Crystal & Symmetry & Case & Method & Result \\
\hline
InS (indium monosulfide) & - & sheet, uniaxially strained by -2.4% along a shortest lattice vector & DFT-PBEsol & conduction-band effective mass 0.24 m0 \\
trigonal Al$_5$As$_3$InN$_3$ & P3m1 & under 8 GPa pressure & r²SCAN+D3(BJ) & density of states within about 0.4 eV of the Fermi energy 0.232 states/eV per atom \\
Pd3Bi2AlI2 & I-4m2 & - & PBE+D3(BJ) & heat of formation -0.40 eV/atom \\
monoclinic BaS$_2$Sn & P2$_1$/c & ε_[010] = +2%, uniaxial & rev-vdW-DF2 & directional harmonic mean hole mass ⟨1/m$_h$*⟩⁻¹ 0.462 m0 \\
rhombohedral AlAsGaSb & R3m & - & PET-MAD-S 1.6 (machine-learned potential) & C$_{44}$ 30.33 GPa \\
trigonal AlInN$_3$Sc & P3m1 & - & hybrid DFT (HSE06) & calculated band-gap energy 2.94 eV \\
rhombohedral Al$_4$CoNi$_3$ & R$\bar{3}$m & - & DFT-PBEsol & unit-cell edge length a 4.034 Å; cell length c 19.80 Å; ρ 6.122 g/cm3; avg. NN distance r$_{NN}$ 2.456 Å; shortest Co–X distance (X in the first shell) 2.468 Å; distance from Co to its farthest first-shell neighbor 2.469 Å \\
tetragonal BeLiP & P4/nmm & under biaxial strain of +1.5% in the (001) plane, other dimensions fixed & PET-OMAD-S (machine-learned potential) & total energy per atom referenced to zero strain 3.047 meV/atom; avg. in-plane stress (+ = tension) 2.561 GPa \\